Task: estimate the DFT (r2SCAN) result for monoclinic NiAsTe (space group No. 14).
Answer: field gradient Vzz (Ni) 2.01 ×10²¹ V/m², field gradient's asymmetry (Ni) 0.25, quadrupole coupling size (Ni) 7.88 MHz, highest NQR line (Ni) 3.98 MHz, field gradient Vzz (As) 17.4 ×10²¹ V/m² and field gradient's asymmetry (As) 0.20

Task: estimate the DFT (r2SCAN) result for orthorhombic LaAu2Zn (space group No. 63).
Answer: absorption of a small sphere in water (400 to 700 nm) 30 μm²/μm³ and absorption of a small sphere in water (700 to 1350 nm) 4.5 μm²/μm³

Q: What does DFT (r2SCAN) give for orthorhombic Y2Rh2Al (space group No. 71)?
A: The interband ε2 (0.5 eV) is 68, the interband ε2 (0.75 eV) is 49, the interband ε2 (1 eV) is 29, the interband ε2 (1.25 eV) is 19, the interband ε2 (1.5 eV) is 15 and the interband ε2 (2 eV) is 15.

Task: estimate the hybrid DFT (HSE06) result for triclinic C16H20N2O8 (space group No. 2).
Answer: calculated band gap 2.66 eV

Q: What does r²SCAN+rVV10 give for tetragonal Ba5In4Bi5 (space group No. 104)?
A: The volume is 36.4 Å³/atom.

Task: estimate the DFT (r2SCAN) result for triclinic Cd4Te3O11(TeO3) (space group No. 2).
Answer: calculated least direct gap 2.58 eV and calculated band gap with spin-orbit coupling 2.57 eV

Task: estimate the r²SCAN shifted to the HSE06 gap result for trigonal BiSnSbO6 (space group No. 163).
Answer: refractive index at 589 nm (across c) 2.17 and refractive index at 589 nm (along c) 2.15

Q: What does r²SCAN+rVV10 give for Tl2Sm2NpS6 (space group C2/m)?
A: The electron density of states mass is 4.2 m_e, the effective density of conduction states at 300 K is 2.2e+20 per cm³, the distance to the next conduction band of its spin is 0.00 eV, the hole mass is 1.9 m_e, the hole density of states mass is 2.6 m_e and the effective density of valence states at 300 K is 1e+20 per cm³.

Q: What does hybrid DFT (HSE06) give for trigonal RbCaRuCl6 (space group No. 149)?
A: The sizes of the largest moments within atomic spheres (Ru) is 0.77 μB.

Task: estimate the DFT (r2SCAN) result for Sc4Pt2AuZn (space group R-3m).
Answer: mean Bader charge (Sc) 1.63 e, mean Bader charge (Pt) -2.11 e, mean Bader charge (Au) -1.60 e and mean Bader charge (Zn) -0.70 e

Task: estimate the hybrid DFT (HSE06) result for LaTiVO6 (space group P3).
Answer: calculated band gap 4.13 eV

Q: What does hybrid DFT (HSE06) give for Ca4N2ClF (space group R-3m)?
A: The calculated band gap is 3.32 eV.

Task: estimate the DFT (r2SCAN) result for hexagonal Y2Ni3Ga6 (space group No. 189).
Answer: permittivity at 633 nm (ε1) -5.0 and permittivity at 633 nm (ε2) 12

Q: What does DFT (r2SCAN) give for Ti4ZnAl11 (space group P4mm)?
A: The electrons per atom (filled shells, Ti 3d) is 3.2, the band centre from the Fermi level (filled shells, Ti 3d) is -1.73 eV, the electrons per atom (filled shells, Zn 3d) is 9.9, the band centre from the Fermi level (filled shells, Zn 3d) is -7.53 eV, the electrons per atom (filled shells, Al 3p) is 2.3 and the band centre from the Fermi level (filled shells, Al 3p) is -3.84 eV.

Q: What does r²SCAN+rVV10 give for orthorhombic RbZnCl3 (space group No. 36)?
A: The electron mass (along a) is 0.39 m_e, the electron mass (along b) is 0.45 m_e and the electron mass (along c) is 0.48 m_e.

Task: estimate the r²SCAN shifted to the HSE06 gap result for SrCu2TiS4 (space group I222).
Answer: calculated onset above band gap 0.01 eV, onset of direct absorption at 10 per μm 2.20 eV, direct absorption at 589 nm 7.2 per μm and efficiency of an ideal solar cell 0.5 μm thick by direct absorption 32.2 %

Task: estimate the r²SCAN+U result for tetragonal Ba5Y8Ni4O21 (space group No. 87).
Answer: hole mass (in the ab plane) 8.0 m_e and hole mass (along c) 1.1 m_e

Task: estimate the DFT (r2SCAN) result for monoclinic Ba2Pd6AuSb (space group No. 12).
Answer: volume 23.2 Å³/atom

Q: What does r²SCAN shifted to the HSE06 gap+SOC give for rhombohedral LaI2F (space group No. 160)?
A: The refractive index at 589 nm (across c) is 2.14 and the refractive index at 589 nm (along c) is 2.20.

Q: What does r²SCAN+rVV10 give for monoclinic CaAu2Cl8 (space group No. 15)?
A: The calculated least direct gap is 1.78 eV and the calculated band gap with spin-orbit coupling is 1.73 eV.

Task: estimate the DFT (r2SCAN) result for tetragonal TiZnAl2 (space group No. 123).
Answer: resistivity times mean free path along worst axis 15.0 ×10⁻¹⁶ Ω m²

Q: What does DFT (r2SCAN) give for orthorhombic YbRuB4 (space group No. 55)?
A: The nearest neighbours (B–B) is 1.73 Å, the nearest neighbours (Ru–B) is 2.25 Å and the nearest neighbours (Yb–B) is 2.60 Å.

Task: estimate the DFT (r2SCAN) result for tetragonal Li4PdPtH4 (space group No. 123).
Answer: nearest neighbours (Pt–H) 1.65 Å, nearest neighbours (Pd–H) 1.67 Å and nearest neighbours (Li–H) 1.96 Å

Task: estimate the DFT (r2SCAN) result for orthorhombic Mg2ZrPt (space group No. 63).
Answer: mean Bader charge (Mg) 1.42 e, mean Bader charge (Zr) 1.12 e and mean Bader charge (Pt) -3.82 e

Q: What does DFT (r2SCAN) give for SrMgAu2Al2 (space group P-3m1) (remark: metallic, and in good metals electrons carry most of the heat)?
A: The bulk over shear modulus is 1.86, the longitudinal sound speed is 4.09 km/s, the transverse sound speed is 2.29 km/s, the mean sound speed is 2.54 km/s, the Debye temperature is 272 K and the minimum lattice thermal conductivity is 0.62 W/(m K).

Task: estimate the DFT (r2SCAN) result for tetragonal BaMgRhZn2 (space group No. 123).
Answer: interband ε2 (3 eV) 9.6 and interband ε2 (5 eV) 4.9

Q: What does hybrid DFT (HSE06) give for rhombohedral Bi2CdHfO6 (space group No. 146)?
A: The calculated band gap is 4.14 eV.

Task: estimate the DFT (r2SCAN) result for trigonal MnNi2Ga2 (space group No. 164).
Answer: net moment 0.80 μB/atom

Task: estimate the r²SCAN+rVV10 result for monoclinic Rb2CeCu2Se4 (space group No. 12).
Answer: electron mass (along b) 7.6 m_e

Task: estimate the DFT (r2SCAN) result for HoAl3(BO3)4 (space group R32).
Answer: elastic constant (C11) 423 GPa, elastic constant (C12) 214 GPa, elastic constant (C13) 99.1 GPa, elastic constant (C33) 280 GPa, elastic constant (C44) 75.7 GPa and elastic constant (C14) 25.7 GPa

Q: What does DFT (r2SCAN) give for cubic MgRh7 (space group No. 225)?
A: The interband ε2 (3 eV) is 13 and the interband ε2 (5 eV) is 4.6.

Task: estimate the r²SCAN+U result for tetragonal Rb2PbCoO4 (space group No. 82).
Answer: mean Bader charge (Rb) 0.84 e, mean Bader charge (Pb) 1.81 e, mean Bader charge (Co) 1.34 e and mean Bader charge (O) -1.21 e